Task: estimate the r2SCAN molecular dynamics result for the recoil ejection of Al from the surface of aluminum (111) (clean starting surface, added oxygen coverage 10.9 nm⁻²) (Al launched straight out along the surface normal, 9×Al-Al + 3×Al-O bonds, 0.68 Å under the highest atom, A = 0.83 nm², T = 0 K) (remark: this method missed its lab check on differences between elements' cohesive energies; from the kinematics of one elastic head-on hit from behind, so not a sputtering threshold).
Answer: minimum He ion energy to give the threshold recoil 20.1 eV, minimum Ne ion energy to give the threshold recoil 9.22 eV, minimum Ar ion energy to give the threshold recoil 9.38 eV, minimum Kr ion energy to give the threshold recoil 12.3 eV, minimum Xe ion energy to give the threshold recoil 16.0 eV and minimum electron energy to give the threshold recoil 101 keV

Q: What does r2SCAN molecular dynamics give for the recoil ejection of Zn from the surface of rearranged form of amorphous InGaZnO4 with OH (kick along the outward normal to the Zn atom, which has 4 Zn-O bonds to the surface and lies 1.66 Å below the highest atom, 1.16 nm² cell at 0 K) (remark: not checked against measurements; may be off, as the trajectory didn't conserve energy well; it passes close to another atom; a learned potential made the glass; from the kinematics of one elastic head-on hit from behind, so not a sputtering threshold)?
A: The minimum He ion energy to give the threshold recoil is 67.1 eV, the minimum Ne ion energy to give the threshold recoil is 20.3 eV, the minimum Ar ion energy to give the threshold recoil is 15.5 eV, the minimum Kr ion energy to give the threshold recoil is 14.8 eV, the minimum Xe ion energy to give the threshold recoil is 16.4 eV and the minimum electron energy to give the threshold recoil is 329 keV.

Q: What does r2SCAN molecular dynamics give for the recoil ejection of O from the surface of copper (111) (clean starting surface, added oxygen coverage 1.5 nm⁻²) (outermost surface O, 3-fold coordinated to Cu, kicked straight out along the normal, lateral cell area 0.66 nm², 0 K) (remark: this method missed its lab check on differences between elements' cohesive energies; may be off, as the trajectory didn't conserve energy well; from the kinematics of one elastic head-on hit from behind, so not a sputtering threshold)?
A: The minimum He ion energy to give the threshold recoil is 7.64 eV, the minimum Ne ion energy to give the threshold recoil is 4.96 eV, the minimum Ar ion energy to give the threshold recoil is 5.99 eV, the minimum Kr ion energy to give the threshold recoil is 9.08 eV, the minimum Xe ion energy to give the threshold recoil is 12.6 eV and the minimum electron energy to give the threshold recoil is 34.5 keV.

Q: What does r2SCAN molecular dynamics give for the recoil ejection of N from the surface of bare TiN(111), ending in Ti (primary knock-on atom N, 1.14 Å deeper than the outermost atom, 6 N–Ti bonds to the slab, directed along the normal toward vacuum, 0.93 nm² cell, 0 K) (remark: not checked against measurements; r2SCAN probably overstates the slab's magnetism; it probably has to squeeze past another atom; from the kinematics of one elastic head-on hit from behind, so not a sputtering threshold)?
A: The minimum He ion energy to give the threshold recoil is 13.7 eV, the minimum Ne ion energy to give the threshold recoil is 9.79 eV, the minimum Ar ion energy to give the threshold recoil is 12.3 eV, the minimum Kr ion energy to give the threshold recoil is 19.3 eV, the minimum Xe ion energy to give the threshold recoil is 27.2 eV and the minimum electron energy to give the threshold recoil is 57.2 keV.

Task: estimate the r2SCAN molecular dynamics result for the recoil ejection of O from the surface of bare α-Al2O3(1-102) (kick along the outward normal to the O atom, which has 4 O-Al bonds to the surface and lies 0.92 Å below the highest atom, 1.22 nm² cell at 0 K) (remark: not checked against measurements; from the kinematics of one elastic head-on hit from behind, so not a sputtering threshold).
Answer: minimum He ion energy to give the threshold recoil 20.8 eV, minimum Ne ion energy to give the threshold recoil 13.5 eV, minimum Ar ion energy to give the threshold recoil 16.3 eV, minimum Kr ion energy to give the threshold recoil 24.7 eV, minimum Xe ion energy to give the threshold recoil 34.4 eV and minimum electron energy to give the threshold recoil 89.2 keV